First-principles data

Within r²SCAN+rVV10//rev-vdW-DF2, SiCl(CH₃)₂* dissociation to Si(CH₃)₂* + Cl* at the (0001) surface of ruthenium (remark: the same calculation in rev-vdW-DF2 missed its lab check) is found to have an activation barrier relative to the adsorbed reactant of 0.00 eV. HCO(ads) → CO(ads) + H(ads) on Si-terminated RhSi(011) (MnP type, axes b < a < c) was studied in r²SCAN+rVV10//rev-vdW-DF2 (remark: the same calculation in rev-vdW-DF2 missed its lab check), where its activation barrier relative to the adsorbed reactant equals 0.89 eV.